Simulation summary

## Sr$_{2}$RuNbO$_{6}$ [I4/m, #87]
DFT-LDA results
remark: doubtful: it includes the strain energy of another functional's geometry
E$_{form}$: -2.78 eV per atom

## ordered Hf$_{0.75}$Zr$_{0.25}$S$_{2}$ [Pmm2, #25]
SevenNet-l3i5 (machine-learned potential) results
E$_{form}$: -1.33 eV per atom

## ZnSnO$_{2}$ [I4mm, #107]
PBE+D3(BJ) results
E$_{form}$: -1.24 eV per atom

## MgHgBr4, sheet
r2SCAN meta-GGA results
E$_{form}$: -1.22 eV per atom

## LaYPt$_{4}$Ge$_{4}$ [P4mm, #99]
DFT (PBEsol) results
E$_{form}$: -0.95 eV per atom

## Ge3Si5 [Pm]
PET-OMAD-S (machine-learned potential) results
E$_{form}$: 0.01 eV per atom

## copper antimony ditelluride [R3m, #160]
AM05 results
remark: doubtful: it includes the strain energy of another functional's geometry
E$_{form}$: 0.13 eV per atom

## ordered Ge$_{0.75}$Si$_{0.25}$ [P$\bar{6}$m2, #187]
DFT (PBE) results
E$_{form}$: 0.03 eV per atom